Computed values

Cd5SSe4 [I4/mmm] / DFT (r2SCAN) / crystal density 6.729 g/cc / ⟨dNN⟩ 2.776 Å / lattice constant a 3.992 Å / c-axis lattice parameter 28.18 Å / average distance from the Cd site to its 6 nearest neighbors 2.821 Å
ordered Hg0.25Zn0.75Te [P-43m] / DFT (r2SCAN) / crystal density 6.240 g/cc / ⟨dNN⟩ 2.679 Å / lattice constant a 6.226 Å / average distance from the Te site to its 4 nearest neighbors 2.698 Å
ordered CaZn2S2.5Se0.5 [P3m1] / DFT (r2SCAN) / crystal density 3.422 g/cc / ⟨dNN⟩ 2.406 Å / lattice constant a 4.002 Å / c-axis lattice parameter 20.32 Å / average distance from the Ca site to its 4 nearest neighbors 2.644 Å
RbK2WS4 [I-42m] / DFT (r2SCAN) / crystal density 3.326 g/cc / ⟨dNN⟩ 2.595 Å / lattice constant a 7.710 Å / c-axis lattice parameter 7.992 Å / mean nearest-neighbour (NN) distance of potassium for a coordination number of 4 3.141 Å / mean nearest-neighbour (NN) distance of rubidium for a coordination number of 4 3.277 Å
Nb3CN2 [Ima2] / DFT (r2SCAN) / crystal density 7.527 g/cc / ⟨dNN⟩ 2.089 Å / lattice constant a 5.856 Å / b-axis lattice constant 9.084 Å / c-axis lattice parameter 5.288 Å / average first-shell bond length around the Nb site 2.162 Å
Al6GaP4As3 [R3m] / DFT (r2SCAN) / crystal density 3.201 g/cc / ⟨dNN⟩ 2.393 Å / lattice constant a 3.933 Å / c-axis lattice parameter 67.42 Å / average distance from the Al site to its 4 nearest neighbors 2.405 Å
Cu2HgSnS2Te2 [Fmm2] / DFT (r2SCAN) / crystal density 6.201 g/cc / ⟨dNN⟩ 2.456 Å / lattice constant a 8.378 Å / b-axis lattice constant 8.394 Å / c-axis lattice parameter 11.66 Å / mean nearest-neighbour (NN) distance of tellurium for a coordination number of 4 2.675 Å
Ba6SrCa2Zn3 [Cmm2] / DFT (r2SCAN) / crystal density 3.714 g/cc / ⟨dNN⟩ 3.493 Å / lattice constant a 5.686 Å / b-axis lattice constant 17.10 Å / c-axis lattice parameter 10.93 Å / mean nearest-neighbour (NN) distance of strontium for a coordination number of 4 3.320 Å
dhcp palladium [P6_3/mmc] / DFT (r2SCAN) / crystal density 11.82 g/cc / ⟨dNN⟩ 2.757 Å / lattice constant a 2.757 Å / c-axis lattice parameter 9.088 Å / average distance from the Pd site to its 12 nearest neighbors 2.765 Å; vs expt.: Pd (Fm-3m): density = 12.02 g/cm³ (wrought metal)
ordered Ba0.5Sr0.5Cu [P4/mmm] / DFT (r2SCAN) / crystal density 5.184 g/cc / ⟨dNN⟩ 3.273 Å / lattice constant a 3.848 Å / c-axis lattice parameter 7.614 Å / average distance from the Cu site to its 14 nearest neighbors 3.543 Å
KScZr2O6 [Imm2] / hybrid DFT (HSE06) / crystal density 4.673 g/cc / ⟨dNN⟩ 2.092 Å / lattice constant a 5.880 Å / b-axis lattice constant 7.895 Å / c-axis lattice parameter 5.550 Å / average distance from the Zr site to its 6 nearest neighbors 2.109 Å
Nb6TaZn [I4/mmm] / DFT (r2SCAN) / crystal density 9.441 g/cc / ⟨dNN⟩ 2.812 Å / lattice constant a 4.651 Å / c-axis lattice parameter 13.07 Å / average distance from the Ta site to its 8 nearest neighbors 2.846 Å
ordered ZnS0.8Se0.2 [R3m] / hybrid DFT (HSE06) / crystal density 4.310 g/cc / ⟨dNN⟩ 2.358 Å / lattice constant a 3.875 Å / c-axis lattice parameter 47.48 Å / average distance from the Zn site to its 4 nearest neighbors 2.374 Å
CoGaS [Pmn21] / DFT (r2SCAN) / crystal density 6.251 g/cc / ⟨dNN⟩ 2.234 Å / lattice constant a 2.812 Å / b-axis lattice constant 5.234 Å / c-axis lattice parameter 5.802 Å / average distance from the Co site to its 8 nearest neighbors 2.447 Å
ordered Hg0.5Zn0.5S0.25Te0.5Se0.25 [Pm] / DFT (r2SCAN) / crystal density 6.660 g/cc / ⟨dNN⟩ 2.520 Å / lattice constant a 7.466 Å / b-axis lattice constant 4.284 Å / c-axis lattice parameter 7.471 Å / conventional unit cell angle β 110.4 °
Fe2Bi2O7 [C2/m] / DFT-PBEsol / crystal density 6.251 g/cc / lattice constant a 8.445 Å / b-axis lattice constant 7.464 Å / c-axis lattice parameter 5.656 Å / conventional unit cell angle β 107.0 ° / average distance from the Bi site to its 4 nearest neighbors 2.294 Å